Calculated properties

Formula  Space group  System  Functional  Remark  Highest zone-center phonon [cm-1]
orthorhombic Y₆Zn₃AlGa₂  Immm  uniaxially strained by +2.4% along [001]  PET-OMat-S (machine-learned potential)  without LO-TO splitting  252
cubic iron disilicide  Fm-3m  -1% (111) biaxial strain  HSEsol  without LO-TO splitting  345